Task: estimate the r2SCAN+rVV10 result for a free-standing (-111) film of 5 cation layers cut from monoclinic (P21/c) Hf0.5Zr0.5O2 (Hf and Zr in alternate planes, at -1.5% biaxial strain, bare) (remark: not checked against measurements).
Answer: effective coordination number in cation layer 1 (counted from the face with the higher vacuum level) 5.9, effective coordination number in cation layer 2 (counted from the face with the higher vacuum level) 6.8, effective coordination number in cation layer 3 (counted from the face with the higher vacuum level) 6.8, effective coordination number in cation layer 4 (counted from the face with the higher vacuum level) 6.8 and effective coordination number in cation layer 5 (counted from the face with the higher vacuum level) 5.9

Q: What does r2SCAN+rVV10 give for a free-standing (110) film of 6 cation layers cut from polar orthorhombic (Pca21) ZrO2 (polar axis c, bare) (remark: not checked against measurements)?
A: The effective coordination number in cation layer 1 (counted from the surface, mean of both faces) is 5.3, the effective coordination number in cation layer 2 (counted from the surface, mean of both faces) is 6.6 and the effective coordination number in cation layer 3 (counted from the surface, mean of both faces) is 6.8.

Task: estimate the r2SCAN+rVV10 result for a freestanding HfO₂ membrane with (011) faces and 8 cation layers, derived from the polar oIII polymorph (Pca2_1) (polar axis along c, 3 HCl adsorbed on each surface per 37 Å² cell) (remark: not checked against measurements; it may have no barrier to the lower form; only metastable).
Answer: effective coordination number in cation layer 1 (counted from the polarization's positive face) 6.6, effective coordination number in cation layer 2 (counted from the polarization's positive face) 6.9, effective coordination number in cation layer 3 (counted from the polarization's positive face) 6.5, effective coordination number in cation layer 4 (counted from the polarization's positive face) 6.5, effective coordination number in cation layer 5 (counted from the polarization's positive face) 6.5 and effective coordination number in cation layer 6 (counted from the polarization's positive face) 6.4